{"compound": "tetragonal germanium oxide", "system": "germanium-site indium", "method": "DD-RSH-CAM", "remark": "a charge may not be stable; the host's gap may be too wide; this method missed its lab check", "(1+/0) thermodynamic transition level above the valence band edge [eV]": 1.17, "(1+/0) thermodynamic transition level below the conduction band edge [eV]": 4.02}
{"compound": "Al2O3/GaN(0001) interface", "system": "Ga atom (bonded to 2 N at 1.97 to 2.00 Å, 1 O at 2.19 Å and 1 Al at 2.52 Å; 2.1 Å from the defect's centre; 0.6 Å into the GaN from the interface at the Ga face (0001) of GaN) at an N vacancy (charge +1; 1.5 Å into the GaN from the interface at the Ga face (0001) of GaN) in a stack", "method": "r2SCAN ΔSCF on HSE06 geometries", "remark": "atoms' shifts narrowly missed their lab check; one small model of the interface; the glass has partly ordered; includes a wider rearrangement of the stack; atoms move off their sites", "shift in the gallium 2p core-electron binding energy from its mean inside the pristine GaN [eV]": 0.36}
{"compound": "CO2 adsorbed on Ru/Si-terminated CsCl-type RuSi(110) precovered with 12.3 O per nm²", "system": "0.97 nm² surface supercell", "method": "rev-vdW-DF2", "remark": "this method missed its lab check on clean surfaces; the surface itself rearranges; the layer has a lower arrangement that the search missed; the search may have missed a lower arrangement of the layer; may include a further rebuilding of the surface", "adsorption energy E_ads (negative = bound) [eV]": -0.24, "change in E_ads with respect to the pristine surface (positive = less strongly bound) [eV]": -0.08}
{"compound": "amorphous Al3O3N with one added Ti atom", "system": "defect charge +3, energetically preferred site of each cell, arithmetic mean over cells", "method": "r2SCAN meta-GGA", "remark": "this method missed its lab check; a learned potential made the glass", "d_min(Ti–X), X = any neighbouring atom [Å]": 1.82}
{"compound": "cubic yttrium(III) oxide", "space_group": "Ia-3", "system": "yttrium-site manganese, Y site, CN = 6 (O), d_avg = 2.28 Å, M = 3 μB (q = +1), 4 μB (q = 0)", "method": "r2SCAN meta-GGA", "remark": "this method missed its lab check", "(1+/0) thermodynamic transition level above the valence band edge [eV]": 1.80, "(1+/0) thermodynamic transition level below the conduction band edge [eV]": 2.87}
{"compound": "the gas-phase ligand exchange TaH3(CH3O)2 + AlH3 → TaH4(CH3O) + AlH2(CH3O)", "method": "CCSD(T)//ωB97X-D3(BJ)", "remark": "not checked against measurements", "enthalpy of reaction at 298 K [kJ/mol]": 79.0}
{"compound": "surface reaction NH2(ads) + O(ads) → NH(ads) + OH(ads) on Rh(100)", "method": "harmonic transition-state theory on RPBE//rev-vdW-DF2", "remark": "the barrier may be too low, as DFT didn't follow the whole path", "log10 of the forward rate constant in site⁻¹ s⁻¹ at 200 °C and unit coverages": 7.8, "log10 of the forward rate constant in site⁻¹ s⁻¹ at 300 °C and unit coverages": 8.5, "log10 of the forward rate constant in site⁻¹ s⁻¹ at 400 °C and unit coverages": 9.1, "log10(k_rev/s⁻¹) at 300 °C, per site at unit coverages": 6.9}
{"compound": "boron monoarsenide", "space_group": "F-43m", "system": "oxygen on the arsenic sublattice at the As-core 30° Shockley partial dislocation, Burgers vector 1/6⟨112⟩, line along ⟨110⟩, glide plane (111), core structure: glide set, with its core atoms paired along the line, one defect per 13.5 Å of line", "method": "r2SCAN meta-GGA", "remark": "this method missed its lab check in Si", "dislocation binding energy of the defect with charge 0, positive if attractive [eV]": 1.95}
{"compound": "water-mediated scission of the Si–O bond in the silicon model cluster SiH(SiH3)2–OH in the aqueous phase", "system": "microsolvated by 3 additional waters, in pure water, associative channel", "method": "ωB97M-V/SMD//B3LYP-D4", "remark": "this method missed its lab check; the change with temperature is unreliable", "Gibbs free energy barrier at 80 °C (largest rise from the reactants or any preceding minimum) [kJ/mol]": 105.8, "log10 of the Eyring rate constant per bond (s⁻¹) in pure water at 80 °C": -2.8, "Gibbs free energy barrier at 160 °C (largest rise from the reactants or any preceding minimum) [kJ/mol]": 120.5, "log10 of the Eyring rate constant per bond (s⁻¹) in pure water at 160 °C": -1.6}
{"compound": "reaction cyclo[C(CH3)(NCH3)N(CH3)SiH2]* → SiH2N(C(CH3)(NCH3))(CH3)* on Ni/Si-terminated NiSi(010) (axes b < a < c)", "method": "r2SCAN+rVV10//rev-vdW-DF2", "remark": "not checked against measurements; a bond is so stretched that an adsorbate may be little more than its pieces", "reaction energy for separately adsorbed reactants and products [eV]": -1.07}
{"compound": "amorphous Ga-Zn oxide (Ga:Zn = 5:1)", "system": "Ga atom (bonded to 4 O at 1.82 to 1.91 Å), defect-free, quenched sample 8", "method": "r2SCAN with semicore states", "remark": "such values missed their lab check; a learned potential made the glass", "nuclear quadrupole coupling constant C_Q of ⁷¹Ga [MHz]": 22.7}
{"compound": "cubic boron nitride", "system": "boron-site cadmium, Δμ_i = 0 for all elements, relative to the elemental phases", "method": "HSE06 hybrid DFT", "remark": "not converged with the cell's size; not checked against measurements", "defect formation energy at mid-gap [eV]": 11.22, "defect charge state q (E_F at midgap) [e]": -1, "formation energy (charge -1, Fermi level at VBM) [eV]": 14.12}
{"compound": "monoclinic HfO2", "space_group": "P21/c", "system": "Sn on Hf's site next to interstitial Cu, charge 0, spin 1/2, about C1 symmetry, nucleus: Cu with 3 O at 1.97 to 2.03 Å, 1 Sn at 2.45 Å and 2 Hf at 2.75 Å, part of the defect, 2.45 Å from the atom with the most spin", "method": "PBEsol on HSE06 geometries", "remark": "this charge is never the stable one", "integrated spin magnetization in the atom's Voronoi volume [electrons]": 0.099}
{"compound": "grain-boundary diffusion of Sn along the Σ11 (113)[1-10] symmetric tilt boundary of fcc Ir", "method": "DFT (PBEsol)", "remark": "the same calculation in r2SCAN missed its lab check", "energy barrier for migration along [1-10] of the pair formed by Sn on an Ir site and an Ir vacancy [eV]": 2.10, "energy barrier for migration along [33-2] of the pair formed by Sn on an Ir site and an Ir vacancy [eV]": 3.16}
{"compound": "bare wurtzite ZnO(10-10)", "system": "Zr atom (in C6H18N3Zr; bonded to 3 N, and to 2 O of the surface) of the adsorbed product of the step Zr(NMe2)4 → Zr(NMe2)3* + NMe2*, coverage 0.75 per nm²", "method": "r2SCAN+rVV10", "remark": "the product may have lower forms", "minimum bond distance r_min(Zr–N) [Å]": 2.07, "distance from Zr to its farthest bonded N neighbor [Å]": 2.25, "minimum Zr–O bond distance to the substrate [Å]": 2.05, "d_max(Zr–O_surf) [Å]": 2.11, "height h above the top non-H atom of the adsorbate-free slab [Å]": 1.6}
{"compound": "single C atom inserted into amorphous TaC", "system": "mean of the model structures", "method": "r2SCAN on a learned potential's geometries", "remark": "the chain of hops may not join up in DFT; exchange with the host's own atoms wasn't searched, and may be easier; a learned potential made the glass", "⟨a⟩ along the easiest percolating path [Å]": 1.2}
{"compound": "amorphous InGaZnO4 with one added Cr atom", "system": "defect charge +3, energetically preferred site of each cell, arithmetic mean over cells", "method": "r2SCAN meta-GGA", "remark": "this method missed its lab check; a learned potential made the glass", "d_min(Cr–X), X = any neighbouring atom [Å]": 1.90}
{"compound": "amorphous In-Zn oxide (In:Zn = 1:3)", "system": "O atom (bonded to 1 In and 3 Zn; 3.69 Å from the defect) at an O vacancy holding one H (charge +1; as H on metal; the missing O was bonded to 4 Zn; nearest metals Zn at 1.9 Å, Zn at 2.0 Å, Zn at 2.0 Å, Zn at 3.0 Å and Zn at 3.5 Å)", "method": "r2SCAN meta-GGA", "remark": "such values missed their lab check; a learned potential made the glass", "C_Q(¹⁷O) [MHz]": 3.09, "quadrupolar asymmetry": 0.67}
{"compound": "clean Cu2O(111) slab", "system": "Cl atom (bonded to Cu of the surface) of reacted SiHCl3 (split into Cl2HSi (on Cu and O) and Cl (on Cu)), adsorbed at an areal density of 0.81/nm²", "method": "HSE06 ΔSCF on r2SCAN+rVV10 geometries", "remark": "its lab check passed, but had no case like this; another termination may be more stable; the surface is metastable, as it has a lower form; includes a rearrangement of the slab; other products may be lower", "binding energy E_b of the chlorine 2p3/2 level with respect to the vacuum level of the surface without adsorbates (calibrated to one measured line) [eV]": 203.10}
{"compound": "a-InZnO (In:Zn = 2:1)", "system": "O atom (bonded to 2 In and 2 Zn; 2.76 Å from the defect) at an O vacancy holding two H (charge 0; as two H on metals; the missing O was bonded to 1 In and 2 Zn; nearest metals Zn at 2.0 Å, In at 2.1 Å, Zn at 2.3 Å, In at 3.4 Å and In at 3.4 Å)", "method": "r2SCAN meta-GGA", "remark": "not checked against measurements; a learned potential made the glass; with the core hole its sign may differ", "initial-state O 1s core-level binding energy shift relative to the O average in the defect-free film [eV]": 0.32, "initial-state ΔBE(O 1s) vs. the same atom without the defect [eV]": 0.09}
{"compound": "OH/NH-terminated β-Si3N4(0001) with 6.0 OH nm⁻² and 6.0 NH nm⁻²", "system": "N atom (in C8H25N4Ti; bonded to 2 C and Ti; one of 3 alike) of reacted Ti(NMe2)4 (turned into C8H25N4Ti (with H from the slab, on O)), adsorbed at an areal density of 0.67/nm²", "method": "r2SCAN on r2SCAN+rVV10 geometries", "remark": "the surface is metastable, as it has a lower form; other products may be lower", "ground-state q_Bader(N) [e]": -1.23, "Bader charge of N with the core hole (hole charge included) [e]": -1.18, "increase in the adsorbate's Bader electron population with the core hole (an overestimate of the charge transfer)": 0.09, "highest minus lowest initial-state N 1s core-level shift (CLS) among like atoms [eV]": 0.35}
{"compound": "aqueous reaction H3PO4 + Zn(OH)(SeH)(H2O)2 → Zn(OH)(OP(O)(OH)2)(H2O)2 + SeH2", "system": "1 molar in pure water, molecules treated as undissociated, explicit solvent omitted", "method": "r2SCAN-D4/SMD//B3LYP-D4", "remark": "checked against only a few measurements", "free energy of reaction ΔG_r (T = 25 °C) [kJ/mol]": -9.5}
{"compound": "a-InGaO (In:Ga = 1:1)", "system": "O atom (bonded to 2 In and 1 Ga; 2.86 Å from the defect) at an O vacancy holding one H (charge +1; as H on metal; the missing O was bonded to 2 In and 2 Ga; nearest metals Ga at 2.1 Å, In at 2.2 Å, Ga at 2.4 Å, In at 2.9 Å and In at 3.4 Å)", "method": "r2SCAN meta-GGA", "remark": "such values missed their lab check; a learned potential made the glass; the structure isn't a minimum in HSE06; the sign means little, as η is near 1", "C_Q(¹⁷O) [MHz]": 5.32, "quadrupolar asymmetry": 0.91}
{"compound": "the gas-phase oxidative addition Ru(PF3)4 + H2 → RuH2(PF3)4", "method": "r2SCAN-D4//ωB97X-D3(BJ)", "remark": "the same calculation in ωB97M-V missed its lab check on transition metals' reaction enthalpies", "enthalpy of reaction at 298 K [kJ/mol]": -164.3}
{"compound": "a free-standing (100) film of 6 cation layers cut from polar orthorhombic (Pca21) Hf0.5Zr0.5O2", "system": "polar axis c, Hf and Zr in alternate planes, with 1 H2O taken up on each face per 26 Å² cell", "method": "one-shot HSE06 on r2SCAN+rVV10 orbitals and geometries", "remark": "the same calculation in r2SCAN+rVV10 missed its lab check; the bare film is only metastable", "E_ads per H2O on the clean slab (negative if exothermic) [eV]": -1.683}
{"compound": "4H-carborundum", "space_group": "P6_3mc", "system": "fluorine interstitial complexed with silicon-site vanadium, 4H polytype, charge -2, spin 1, on the hexagonal site of Si, about Cs symmetry, nucleus: Si with 1 F at 1.86 Å and 4 C at 1.88 to 1.95 Å, 3.08 Å from the atom with the most spin, mean of 2 alike", "method": "DD-PBE0 on HSE06 geometries", "integrated spin magnetization in the atom's Voronoi volume [electrons]": 0.011}
{"compound": "CH3 on N(CH3)2/Mo(321) at a precoverage of 3.6 N(CH3)2/nm²", "system": "1.11 nm² surface supercell", "method": "r2SCAN+rVV10//rev-vdW-DF2", "remark": "the same calculation in rev-vdW-DF2 missed its lab check on clean surfaces", "adsorption energy E_ads (negative = bound) [eV]": -2.28, "change in E_ads with respect to the pristine surface (positive = less strongly bound) [eV]": 0.55}
{"compound": "protonolysis reaction SiH3N(CH3)2(g) + H2O2(g) → SiH3OOH(g) + HN(CH3)2(g)", "method": "r2SCAN-D4//ωB97X-D3(BJ)", "remark": "the same calculation in ωB97M-V missed its lab check on activation energies", "Δ‡H at 298 K (singlet PES, referenced to separated reactants) [kJ/mol]": 27.6}
{"compound": "Mn diffusion along the (10-12)[1-210] symmetric tilt grain boundary in hcp Ru", "method": "r2SCAN meta-GGA", "remark": "this method missed its lab check; may depend on the cell's width", "activation energy difference relative to bulk diffusion, along the easiest direction [eV]": -1.27, "Q_gb − Q_v + E_seg (minimum over directions, E_seg < 0 for segregation) [eV]": -1.65}
{"compound": "aqueous half-reaction [VO3F]²⁻ + H2O + H⁺ + e⁻ ⇌ [VOF(OH)3]²⁻", "method": "ωB97M-V/SMD//B3LYP-D4 with 12 explicit outer waters", "remark": "the method's mean absolute error on like measurements is 0.19 V", "standard reduction potential E° versus the standard hydrogen electrode [V]": 0.67}
{"compound": "gaseous CoF(OH)", "system": "name: fluoro(hydroxo)cobalt", "method": "binary-encounter-Bethe (BEB) theory on Hartree-Fock orbitals with an ωB97M-V threshold", "remark": "not checked against measurements; its ionization threshold is unsure", "Maxwellian EII rate coefficient at kT_e = 2 eV [m³/s]": 4.3e-17, "Maxwellian EII rate coefficient at kT_e = 3 eV [m³/s]": 4.8e-16, "Maxwellian EII rate coefficient at kT_e = 5 eV [m³/s]": 4.2e-15}
{"compound": "clean TiN(100) slab", "system": "surface Ti atom (bonded to 5 N, and to S of the adsorbate; level with the adsorbate-free surface's top heavy atom) beside reacted SOCl2 (split into OS (on Ti) and 2 × Cl (on Ti)), adsorbed at an areal density of 0.86/nm²", "method": "PBEsol ΔSCF on r2SCAN+rVV10 geometries", "remark": "its lab check passed, but had no case like this; other products may be lower", "Ti 2p3/2 binding energy shift relative to the substrate peak [eV]": 0.19}